First-principles data

When trigonal lithium strontium chromium oxide (Li$_{2}$SrCrO$_{4}$) (space group P3$_{1}$21, No. 152) is calculated with r2SCAN, the calculated gap between occupied and unoccupied bands at the sampled k-points (may overestimate the band gap, reported as 0 below 0.1 eV) is 1.69 eV.